{"formula": "polar orthorhombic (Pca21) Hf0.5Zr0.5O2 with La on 12.5% of the cation sites and Mo on 6.25% of the cation sites", "case": "stress-free, one quasi-random Hf13Zr13La4Mo2O64 cell, uniform polarization reversal through the tetragonal structure", "xc": "DFT-PBEsol", "remark": "not checked against measurements", "energy of the switched state referenced to the as-built state, dopants staying on the same sites [meV per formula unit]": -3.7, "spontaneous polarization P_s (half the switched charge along c) [μC/cm2]": 40.6}
{"formula": "vacancy-compensated Ba-doped Pca2₁ Hf₀.₇₅Zr₀.₂₅O₂, Ba on 3.12% of cation sites and vacancies on 1.56% of O sites", "case": "unstressed, a single quasi-random Hf₂₃Zr₈BaO₆₃ supercell, uniform P reversal in which polar and spacer layers trade places", "xc": "DFT (LDA)", "remark": "not checked against measurements", "energy of the switched state referenced to the as-built state, dopants staying on the same sites [meV per formula unit]": 30.6, "spontaneous polarization P_s (half the switched charge along c) [μC/cm2]": 51.7}